Formula, Space group, Case, Functional, Remark, Result, experiment
Al8 N7 P1, #8, "arsenic substitutional on nitrogen (site 1 of 7), site fraction 1/14", DFT-r2SCAN, -, cell parameter a 21.74 angstrom; length of lattice vector b 3.249 angstrom; unit-cell parameter c 5.676 angstrom; average distance from the impurity site to the 4 nearest atoms 2.242 angstrom; per-atom volume change ΔV/V0 5.702 %, -
Ba3 N2 O1 Zn1, #123, "selenium substitutional on nitrogen, site fraction 1/8", DFT-r2SCAN, -, cell parameter a 4.164 angstrom; unit-cell parameter c 9.334 angstrom; mean dopant–nearest-neighbour distance 2.217 angstrom; per-atom volume change ΔV/V0 4.665 %, -
CuAl2-type iron digermanide, -, "zirconium substitutional on iron, site fraction 1/8", DFT-PBEsol, -, cell parameter a 5.898 angstrom; unit-cell parameter c 5.018 angstrom; average distance from the impurity site to the 10 nearest atoms 2.688 angstrom; per-atom volume change ΔV/V0 6.103 %, -
Al6 Mn1, #63, "cadmium substitutional on aluminum (site 1 of 3), site fraction 1/36", DFT-r2SCAN, -, cell parameter a 7.501 angstrom; length of lattice vector b 6.395 angstrom; unit-cell parameter c 8.820 angstrom; average distance from the impurity site to the 11 nearest atoms 2.801 angstrom; per-atom volume change ΔV/V0 1.103 %, -
C2 Hf2 N1 Zr1, #164, -, DFT-r2SCAN, -, cell parameter a 3.273 angstrom; unit-cell parameter c 8.031 angstrom; mass density 10.84 g/cm³; average nearest-neighbor distance ⟨dNN⟩ 2.287 angstrom; closest atom–atom distance 2.258 angstrom, -
Cd1 Hg1 Mg1 Te3, #156, "copper substitutional on cadmium (site 2 of 2), 16.7% Cu-doped", DFT-r2SCAN, -, cell parameter a 4.590 angstrom; unit-cell parameter c 22.48 angstrom; average distance from the impurity site to the 4 nearest atoms 2.596 angstrom; per-atom volume change ΔV/V0 -2.005 %, -
Ca3 Ga2 Ge4, #12, -, DFT-r2SCAN, -, cell parameter a 12.02 angstrom; length of lattice vector b 4.061 angstrom; unit-cell parameter c 8.726 angstrom; mass density 4.576 g/cm³; average nearest-neighbor distance ⟨dNN⟩ 2.683 angstrom; conventional unit-cell parameter β 110.4 deg, -
Cd1 Ga4 P4 S1, #8, "germanium substitutional on gallium (site 2 of 4), site fraction 1/12", DFT-r2SCAN, -, cell parameter a 6.763 angstrom; length of lattice vector b 3.906 angstrom; unit-cell parameter c 16.27 angstrom; average distance from the impurity site to the 4 nearest atoms 2.408 angstrom; per-atom volume change ΔV/V0 0.781 %, -
Ge3 In2 Mg3 N8, #81, "aluminum substitutional on germanium (site 2 of 2), site fraction 1/6", DFT-r2SCAN, -, cell parameter a 4.700 angstrom; unit-cell parameter c 9.183 angstrom; average distance from the impurity site to the 4 nearest atoms 1.899 angstrom; per-atom volume change ΔV/V0 -0.027 %, -
Hf1 N3 Ti2, #129, -, DFT-r2SCAN, -, cell parameter a 3.078 angstrom; unit-cell parameter c 13.06 angstrom, -
Al7 Au3 Ca1, #167, -, DFT-r2SCAN, -, cell parameter a 8.051 angstrom; unit-cell parameter c 21.23 angstrom, -
LaZn3N3, P63/mmc, "Cu substituting for Zn (4-fold site), 1 in 18", DFT-r2SCAN, -, cell parameter a 3.489 angstrom; unit-cell parameter c 17.62 angstrom; average distance from the impurity site to the 4 nearest atoms 2.166 angstrom; per-atom volume change ΔV/V0 -0.568 %, -
Be1 C1 N2, #119, "germanium substitutional on carbon, site fraction 1/9", DFT-r2SCAN, -, cell parameter a 2.991 angstrom; unit-cell parameter c 8.749 angstrom; average distance from the impurity site to the 2 nearest atoms 1.644 angstrom; per-atom volume change ΔV/V0 3.544 %, -
K1 La1 S4 Si1, #4, -, DFT-r2SCAN, -, cell parameter a 6.623 angstrom; length of lattice vector b 6.684 angstrom; unit-cell parameter c 8.703 angstrom, -
Cr5 Mg1 S8, #119, -, DFT-PBEsol, -, cell parameter a 7.065 angstrom; unit-cell parameter c 9.991 angstrom, -
Cr1 V3, #12, -, DFT-PBEsol, -, cell parameter a 5.051 angstrom; length of lattice vector b 8.276 angstrom; unit-cell parameter c 2.909 angstrom; mass density 6.841 g/cm³; average nearest-neighbor distance ⟨dNN⟩ 2.483 angstrom; avg. distance from V to its 14 NNs 2.697 angstrom, -
Ga3 Pt4 Si1 Y2, #115, "lead substitutional on silicon, site fraction 1/4", DFT-r2SCAN, -, cell parameter a 4.159 angstrom; unit-cell parameter c 10.59 angstrom; average distance from the impurity site to the 4 nearest atoms 2.713 angstrom; per-atom volume change ΔV/V0 1.885 %, -
RuRh7Pt4, P-3m1, "Al substituting for Pt (site 1 of 2), 25% Al", DFT-r2SCAN, -, cell parameter a 2.722 angstrom; unit-cell parameter c 26.35 angstrom; average distance from the impurity site to the 12 nearest atoms 2.628 angstrom; per-atom volume change ΔV/V0 -1.081 %, -
As8 Hf2 Ni3 Zr2, #115, "silicon substitutional on arsenic (site 3 of 4), 12.5% Si-doped", DFT-r2SCAN, -, cell parameter a 3.814 angstrom; unit-cell parameter c 17.31 angstrom; average distance from the impurity site to the 2 nearest atoms 2.198 angstrom; per-atom volume change ΔV/V0 -0.508 %, -
Ca2NiSn2, C2/m, "Al substituting for Sn (9-fold site), 1 in 12", DFT-r2SCAN, -, cell parameter a 11.13 angstrom; length of lattice vector b 4.538 angstrom; unit-cell parameter c 10.98 angstrom; mean dopant–nearest-neighbour distance 2.409 angstrom; per-atom volume change ΔV/V0 -0.460 %, -
Cd1 I4 V1, -, 2D sheet, DFT-r2SCAN, -, cell parameter a 4.194 angstrom; length of lattice vector b 7.314 angstrom; distance between the outermost atomic planes 3.355 angstrom, -
Al1 As2 In3 P2, #5, -, DFT-r2SCAN, -, cell parameter a 13.14 angstrom; length of lattice vector b 5.896 angstrom; unit-cell parameter c 5.895 angstrom, -
Co3Ga2Al, P4/mmm, -, DFT-PBEsol, -, cell parameter a 2.837 angstrom; unit-cell parameter c 8.484 angstrom, -
Cu8 Mg3 Y1, #8, "silver substitutional on copper (site 1 of 4), site fraction 1/24", DFT-r2SCAN, -, cell parameter a 8.634 angstrom; length of lattice vector b 4.978 angstrom; unit-cell parameter c 8.810 angstrom; average distance from the impurity site to the 6 nearest atoms 2.633 angstrom; per-atom volume change ΔV/V0 1.386 %, -
tantalum tetratelluride, #15, "gallium substitutional on tantalum, site fraction 1/6", DFT-PBEsol, -, cell parameter a 9.235 angstrom; length of lattice vector b 9.192 angstrom; unit-cell parameter c 6.886 angstrom; average distance from the impurity site to the 8 nearest atoms 2.956 angstrom; per-atom volume change ΔV/V0 1.610 %, -
Fe2 Pd5 Pt5, #12, -, DFT-r2SCAN, -, cell parameter a 11.64 angstrom; length of lattice vector b 3.871 angstrom; unit-cell parameter c 8.741 angstrom, -
potassium manganese trichloride, #127, -, DFT-r2SCAN, not the ground state, cell parameter a 6.955 angstrom; unit-cell parameter c 5.117 angstrom; mass density 2.688 g/cm³; average nearest-neighbor distance ⟨dNN⟩ 2.662 angstrom; avg. distance from K to its 8 NNs 3.340 angstrom, KMnCl3 (tetragonal perovskite): density = 2.67 g/cm³ (flotation in toluene)
Al2 Cu1 Ni1, #225, -, DFT-r2SCAN, -, cell parameter a 5.810 angstrom, -
Si10 Ta1 W4, #139, "rhenium substitutional on tungsten (site 1 of 2), 12.5% Re-doped", DFT-r2SCAN, -, cell parameter a 3.219 angstrom; unit-cell parameter c 39.28 angstrom; average distance from the impurity site to the 10 nearest atoms 2.618 angstrom; per-atom volume change ΔV/V0 -0.343 %, -
Cu1 La1 O3, #57, -, DFT-HSE06, -, cell parameter a 4.029 angstrom; length of lattice vector b 12.69 angstrom; unit-cell parameter c 5.408 angstrom; mass density 6.014 g/cm³; average nearest-neighbor distance ⟨dNN⟩ 1.941 angstrom; closest atom–atom distance 1.796 angstrom, -
C1 Se1 Sn1 Zn1, #24, "arsenic substitutional on selenium, 25% As-doped", DFT-r2SCAN, -, cell parameter a 5.203 angstrom; length of lattice vector b 5.261 angstrom; unit-cell parameter c 11.29 angstrom; average distance from the impurity site to the 4 nearest atoms 2.547 angstrom; per-atom volume change ΔV/V0 -0.606 %, -
Cd1 Mg2 O4 Zn1, #156, "phosphorus substitutional on oxygen (next to 1 Cd and 3 Zn), site fraction 1/16", DFT-r2SCAN, -, cell parameter a 3.349 angstrom; unit-cell parameter c 10.95 angstrom; average distance from the impurity site to the 4 nearest atoms 2.311 angstrom; per-atom volume change ΔV/V0 3.285 %, -